Simulation summary

## cubic KBa3Zn3Al2Si18 (#195)
r2SCAN results
E_f: -0.19 eV atom⁻¹

## hexagonal Ni8AuSn4Te8 (#194)
r2SCAN results
E_f: -0.23 eV atom⁻¹